Simulation summary

## Cs2Hg5Cd in Amm2, no. 38
r2SCAN+rVV10, from the Fermi surface results
mean plasma frequency: 3.77 eV